[r²SCAN] Ir₂Ca₈Sr (C2/m, No. 12): heat of formation = -0.20 eV per atom
[r²SCAN] SrCaB12 (Fm-3m): heat of formation = -0.50 eV per atom
[r²SCAN] Ga₂Rh₃W (P4/mmm, No. 123): heat of formation = -0.52 eV per atom
[r2SCAN+rVV10] Zn₂Ba₂As₃ (C2/m, No. 12): heat of formation = -0.96 eV per atom
[r2SCAN+U] CaCo(SeO4)2 (R-3): heat of formation = -1.37 eV per atom
[r²SCAN] HfScGe (P4/nmm, No. 129): heat of formation = -0.70 eV per atom
[r²SCAN] Pd₄BaP₂ (P4₂/mnm, No. 136): heat of formation = -0.71 eV per atom
[r²SCAN] ordered Ti₂Ge₀.₅Si₀.₅C (P6̄m2, No. 187): heat of formation = -0.87 eV per atom
[r2SCAN+rVV10] AlSb₂Te₂BrCl₄ (C2/c, No. 15): heat of formation = -1.04 eV per atom
[r²SCAN] NiCu6Au (P4/mmm): heat of formation = -0.01 eV per atom
[r²SCAN] K4U3O8(AsO4)2 (P21/c): heat of formation = -2.59 eV per atom
[r²SCAN] Au₂AgSr₄ (Cm, No. 8): heat of formation = -0.55 eV per atom
[r2SCAN+U] Fe₃Zn₂MgO₈ (R3̄m, No. 166): heat of formation = -1.82 eV per atom
[r2SCAN+rVV10] NpRbH₂Br₈ (P1̄, No. 2): heat of formation = -1.08 eV per atom
[r2SCAN+rVV10] C₁₆H₈BrClF₃NO (P1̄, No. 2): heat of formation = -0.26 eV per atom
[r2SCAN+rVV10] Hg2CdF8 (P-1): heat of formation = -1.59 eV per atom
[r²SCAN] polarite (BiPbPd₂): heat of formation = -0.28 eV per atom
[r²SCAN] AgCuScF6 (C2/c): heat of formation = -2.71 eV per atom
[r²SCAN] CdRb₂CsF₆ (P1̄, No. 2): heat of formation = -2.50 eV per atom
[r²SCAN] IrPb₂F₈ (C2/m, No. 12): heat of formation = -2.18 eV per atom
[r²SCAN] CuNiSc₄ (F4̄3m, No. 216): heat of formation = -0.26 eV per atom
[r2SCAN+rVV10] NdPbTlBr₆ (P3̄1c, No. 163): heat of formation = -1.48 eV per atom
[r²SCAN] Y2IrAs (Amm2): heat of formation = -1.22 eV per atom
[r2SCAN+U] UK₂RbF₆ (R3, No. 146): heat of formation = -3.33 eV per atom
[r2SCAN+rVV10] C₁₇H₁₁NdO₁₁ (P1̄, No. 2): heat of formation = -0.74 eV per atom
[r²SCAN] InZn₂SrGe (I4mm, No. 107): heat of formation = -0.39 eV per atom
[r²SCAN] YPd5In2 (I4/mmm): heat of formation = -0.72 eV per atom
[r²SCAN] Ba2Pb(AsO4)2 (R-3m): heat of formation = -2.16 eV per atom
[r²SCAN] Nb3WRe (Cmcm): heat of formation = -0.19 eV per atom
[r²SCAN] Tm₄O₇BCl (P2₁/c, No. 14): heat of formation = -3.67 eV per atom
[r2SCAN+U] Fe9Ti3O16 (P-1): heat of formation = -2.10 eV per atom
[r²SCAN] InFeLa₄ (Immm, No. 71): heat of formation = -0.18 eV per atom